DFT results

An O atom (of a hydroxyl; neighbours Ga at 1.99 Å (which has 6 O), In at 2.21 Å (5 O), In at 2.51 Å (6 O); H at 0.982 Å; 0.98 Å from the defect) at interstitial H (charge +1; as a hydroxyl; nearest metals Ga at 2.4 Å, In at 2.6 Å, In at 2.7 Å, Zn at 2.8 Å and In at 3.0 Å) in amorphous In-Ga-Zn oxide (In:Ga:Zn = 3:1:1) was studied in HSE06 ΔSCF on r²SCAN geometries (remark: a learned potential made the glass; without the cell's charged background, about 0.2 eV higher per unit of positive charge), where its O 1s core-level shift (CLS) from the mean O binding energy in the pristine film equals 1.68 eV. An O atom (neighbours Zn at 1.98 Å (which has 4 O), Zn at 2.00 Å (4 O), In at 2.15 Å (5 O), In at 2.25 Å (6 O); 2.56 Å from the defect) at an O vacancy (charge 0; the missing O was bonded to 1 In and 2 Zn; nearest metals Zn at 1.6 Å, Zn at 1.6 Å, In at 2.1 Å, Zn at 2.8 Å and In at 3.0 Å) in amorphous indium gallium zinc oxide with an atomic ratio of In:Ga:Zn = 1:1:2 was studied in HSE06 ΔSCF on r²SCAN geometries (remark: not checked against measurements; a learned potential made the glass), where its O 1s core-level shift (CLS) from the mean O binding energy in the pristine film equals -0.68 eV. An O atom (bonded to S) of intact adsorbed MeSO3H on bare Co(0001) slab (areal coverage of 1.19 per square nanometer) was studied in r²SCAN ΔSCF on r²SCAN+rVV10 geometries (remark: not checked against measurements; at best metastable, as a reacted form is lower), where its core-level O 1s binding-energy shift (relative to O bonded to S in gaseous MeSO3H, after adding the adsorbate-free surface's work function) equals -1.20 eV, its initial-state part of the O 1s shift (relative to O bonded to S in gaseous MeSO3H, after adding the adsorbate-free surface's work function) equals 0.65 eV and its final-state (screening) part of the O 1s shift (relative to O bonded to S in gaseous MeSO3H, after adding the adsorbate-free surface's work function) equals -1.85 eV. Within r²SCAN ΔSCF, the H-Mg pair (H_i–Mg_Ti) in tetragonal strontium titanate (charge -1, atom: O with 1 H at 0.98 Å, 1 Mg at 2.08 Å, 1 Ti at 2.08 Å and 4 Sr at 2.63 to 3.00 Å, 1.0 Å from the defect) (remark: such values missed their lab check) is found to have a ΔEB(O 1s) relative to the same site in the perfect lattice of 1.88 eV, an O 1s core-level binding energy shift relative to the average over O sites in the perfect crystal of 1.89 eV, an initial-state O 1s binding-energy shift with respect to the corresponding site in the pristine crystal of 0.81 eV and a final-state contribution to the O 1s core-level shift relative to the same site in the perfect crystal of 1.07 eV. Within HSE06 ΔSCF, an O atom (bonded to 1 N at 1.29 Å and 1 In at 2.21 Å with an angle of 122°; bonded to the added N; 4.1 Å into the amorphous InGaZnO4 from the interface) at an O vacancy with added N (charge +4; spin moment 1 μB; 3.4 Å into the amorphous InGaZnO4 from the interface) in a stack of amorphous InGaZnO4 with an amorphous Al2O3 overlayer (remark: atoms' shifts narrowly missed their lab check; one small model of the interface; the mean of any spin-split line; includes a wider rearrangement of the stack; an unsure alignment; atoms move off their sites; the defect has rebonded away from its first site) is found to have an EB(O 1s, with defect) − EB(O 1s, same atom without defect) of 3.31 eV. An O atom (bonded to C, and to Ti of the surface) of intact adsorbed CoCp(CO)2 on clean anatase TiO2(101) (areal coverage of 0.86 per square nanometer) was studied in r²SCAN ΔSCF on r²SCAN+rVV10 geometries (remark: not checked against measurements), where its core-level O 1s binding-energy shift (relative to O bonded to C in gaseous CoCp(CO)2) equals -0.12 eV, its initial-state part of the O 1s shift (relative to O bonded to C in gaseous CoCp(CO)2) equals 1.08 eV and its final-state (screening) part of the O 1s shift (relative to O bonded to C in gaseous CoCp(CO)2) equals -1.20 eV. Within r²SCAN ΔSCF on r²SCAN+rVV10 geometries, an O atom (in C4H10O2Sb; bonded to C and Sb; one of 2 alike) of the adsorbed product of the step Si-H* + Sb(OEt)3 → Si-Sb(OEt)2* + EtOH on Si(100)-(2×1), with one H on each dimer atom (coverage 0.85 per nm²) (remark: not checked against measurements; the product may have lower forms; less sure, as electrons probably drifted into a level that the hole pulls down) is found to have a core-level O 1s binding-energy shift (relative to O bonded to C and Sb in gaseous Sb(OEt)3) of -1.28 eV and a final-state (screening) part of the O 1s shift (relative to O bonded to C and Sb in gaseous Sb(OEt)3) of -1.56 eV. Within r²SCAN ΔSCF, an O atom (neighbours Ga at 1.89 Å (which has 4 O), Ga at 1.90 Å (4 O), Ga at 2.00 Å (5 O)) in amorphous gallium zinc oxide with an atomic Ga:Zn ratio of 2:1 (quenched sample no. 7, free of defects) (remark: not checked against measurements; a learned potential made the glass) is found to have an O 1s core-level shift (CLS) from the mean O binding energy in the pristine film of 0.72 eV. An O atom (in CHO2; bonded to C, and to La of the surface; accepting an H bond from O) of reacted HCOOH (split into CHO2 (on La) and H (on O)) on clean hexagonal La2O3(0001) (areal coverage of 0.83 per square nanometer) was studied in PBEsol ΔSCF on r²SCAN+rVV10 geometries (remark: its lab check passed, but had no case like this; the substrate's O line converged slowly; other products may be lower; a little less sure, as it converged slowly), where its EB(O 1s) − EB(substrate O 1s) equals 3.03 eV. Within r²SCAN ΔSCF on r²SCAN+rVV10 geometries, an O atom (bonded to H and C, and to Si of the surface) of intact adsorbed EtOH on clean β-Si3N4(10-10) slab (areal coverage of 0.76 per square nanometer) (remark: not checked against measurements; a bond of the surface opens) is found to have a core-level O 1s binding-energy shift relative to O bonded to H and C in gaseous EtOH of 2.99 eV, an initial-state part of the O 1s shift (relative to O bonded to H and C in gaseous EtOH) of 4.72 eV and a final-state (screening) part of the O 1s shift (relative to O bonded to H and C in gaseous EtOH) of -1.73 eV. Within HSE06 ΔSCF on r²SCAN geometries, an O atom (neighbours Ga at 1.86 Å (which has 4 O), Zn at 1.88 Å (4 O), In at 2.10 Å (6 O)) in amorphous In-Ga-Zn oxide (In:Ga:Zn = 2:3:1) (defect-free, quenched sample 8) (remark: not checked against measurements; a learned potential made the glass) is found to have an O 1s core-level shift (CLS) from the mean O binding energy in the pristine film of -0.30 eV. An O atom (neighbours In at 2.05 Å (which has 6 O), In at 2.10 Å (5 O), In at 2.10 Å (5 O); 2.07 Å from the defect) at an O vacancy (charge +2; the missing O was bonded to 3 In; nearest metals In at 1.8 Å, In at 2.4 Å, In at 2.5 Å, In at 3.2 Å and In at 3.3 Å) in amorphous indium gallium zinc oxide with an atomic ratio of In:Ga:Zn = 10:1:1 was studied in HSE06 ΔSCF on r²SCAN geometries (remark: not checked against measurements; a learned potential made the glass; without the cell's charged background, about 0.2 eV higher per unit of positive charge), where its O 1s core-level shift (CLS) from the mean O binding energy in the pristine film equals 0.49 eV. An O atom (bonded to 1 Zn at 1.92 Å and 2 In at 2.03 to 2.12 Å; 2.9 Å from the defect's centre; 5.9 Å into the amorphous In3GaZn2O8 from the interface) at an O vacancy with added N (charge +1; 7.0 Å into the amorphous In3GaZn2O8 from the interface) in a stack of amorphous In3GaZn2O8 with an amorphous Al2O3 overlayer was studied in PBEsol ΔSCF on HSE06 geometries (remark: atoms' shifts narrowly missed their lab check; one small model of the interface; includes a wider rearrangement of the stack), where its EB(O 1s, with defect) − EB(O 1s, same atom without defect) equals 0.01 eV, its O 1s initial-state shift referenced to the same atom without the defect equals -0.10 eV and its ΔEB^final(O 1s), screening term only, vs. the same atom without the defect equals 0.11 eV. Within r²SCAN ΔSCF on HSE06 geometries, an O atom (bonded to 1 Ga at 1.85 Å, 1 Zn at 1.96 Å and 1 In at 2.15 Å; 2.6 Å from the defect's centre; 5.2 Å into the amorphous InGaZnO4 from the interface) at an O vacancy (charge 0; 6.3 Å into the amorphous InGaZnO4 from the interface) in a stack of amorphous InGaZnO4 with an amorphous HfO2 overlayer (remark: atoms' shifts narrowly missed their lab check; one small model of the interface; includes a wider rearrangement of the stack) is found to have a ΔBE(O 1s) vs. the interior mean of defect-free amorphous InGaZnO4 of -0.32 eV. Within HSE06 ΔSCF on r²SCAN geometries, the W-La pair (W_Hf–La_Hf) in monoclinic hafnium oxide (P2_1/c, no. 14) (charge +1, atom: O with 1 W at 1.89 Å and 2 Hf at 2.21 to 2.24 Å, 1.9 Å from the defect) (remark: such values missed their lab check) is found to have a ΔEB(O 1s) relative to the same site in the perfect lattice of 1.13 eV and an O 1s core-level binding energy shift relative to the average over O sites in the perfect crystal of 0.87 eV. An O atom (neighbours Ga at 1.91 Å (which has 4 O), Ga at 2.06 Å (5 O), In at 2.24 Å (6 O), In at 2.30 Å (5 O); 2.44 Å from the defect) at an O vacancy (charge 0; the missing O was bonded to 2 In and 1 Ga; nearest metals In at 1.9 Å, In at 2.1 Å, Ga at 2.1 Å, In at 3.4 Å and In at 3.5 Å) in amorphous indium gallium oxide with an atomic In:Ga ratio of 3:1 was studied in HSE06 ΔSCF on r²SCAN geometries (remark: not checked against measurements; a learned potential made the glass; it may ionize in a larger cell), where its O 1s core-level shift (CLS) from the mean O binding energy in the pristine film equals 0.07 eV. Within r²SCAN ΔSCF, an added O atom (bonded to 3 Ti at 2.20 to 2.27 Å and 2 Zr at 2.23 to 2.34 Å; 1.4 Å outside the electrode's outer plane that the polarization points towards) at interstitial O (1.4 Å outside the electrode's outer plane that the polarization points towards) in a stack of orthorhombic Hf0.5Zr0.5O2 between TiN(111) electrodes (remark: atoms' shifts narrowly missed their lab check; one small model of the interface; the stack's own moments are left out; the shift's zero is unsure by a few tenths of an eV) is found to have an O 1s core-level binding energy shift, referenced to the mean line 3 to 5.5 Å from the metal in orthorhombic Hf0.5Zr0.5O2 without the defect of -0.18 eV. Within HSE06 ΔSCF on r²SCAN geometries, an O atom (of a hydroxyl; neighbours Ga at 1.93 Å (which has 5 O), Zn at 1.98 Å (4 O), Zn at 2.31 Å (5 O); H at 0.972 Å; 0.97 Å from the defect) at interstitial H (charge -1; as a hydroxyl; nearest metals Zn at 2.4 Å, Ga at 2.4 Å, Zn at 2.4 Å, Zn at 2.6 Å and Ga at 3.2 Å) in amorphous gallium zinc oxide with an atomic Ga:Zn ratio of 1:1 (remark: a learned potential made the glass; metals trap two of the electrons; includes a lasting rearrangement of the glass; without the cell's charged background, about 0.2 eV higher per unit of positive charge) is found to have an O 1s core-level shift (CLS) from the mean O binding energy in the pristine film of 1.67 eV.